First-principles data

When Ga6AlBN4As4 [P1] (+3% biaxial strain in the (001) plane) is calculated with DFT-r2SCAN, the V/N is 16.2 Å³ per atom.
We ran DFT-PBEsol on CdAlAsTe [#160] (remark: without LO-TO splitting) and found that its highest phonon wavenumber at q = 0 (without LO–TO splitting) is 314 cm⁻¹.
When Ga5P2AsSb2 [#119] (-3% biaxial strain in the (001) plane) is calculated with DFT-r2SCAN (remark: doubtful), the average electron effective mass is 0.09 m_e.
We ran DFT-HSE06 on post-perovskite manganese metagermanate (remark: not the ground state) and found that its computed band gap Eg is 2.71 eV.